{"formula": "AgCuGeSe₃", "sg": "Cc, no. 9", "case": "for T = 300 K", "xc": "r²SCAN", "frequency ω at which the normalized cumulative κL of 100 nm grains reaches 50% [cm^-1]": 29, "frequency ω at which the normalized cumulative κL of 100 nm grains reaches 90% [cm^-1]": 91}
{"formula": "otavite (cadmium carbonate)", "sg": "R3̄c, no. 167", "xc": "r²SCAN", "temperature coefficient of the valence band edge at 300 K (fixed lattice) [meV/K]": 0.48, "ZPR_v at fixed lattice constants [meV]": 274, "VBM renormalization at 300 K without thermal expansion [meV]": 363}
{"formula": "NiCu₃", "sg": "Pm3̄m, no. 221", "xc": "r²SCAN", "plasma frequency ωp [eV]": 6.2, "rms electron speed at EF [×10⁶ m/s]": 0.60, "ω_log [meV]": 18, "ħω̄_2 [meV]": 22, "λ⟨ω²⟩ [meV²]": 51, "λ-weighted median phonon energy [meV]": 21}
{"formula": "Ni₂FeTaO₆", "sg": "R3, no. 146", "xc": "r2SCAN+U and HSE06", "high-frequency dielectric constant": 5.01, "ε0 − ε∞": 13.8, "refractive index": 2.24, "birefringence Δn": 0.059, "optical reflectivity at photon energies below Eg": 0.146, "clamped-ion polarisability [Å³ per formula unit]": 14.3}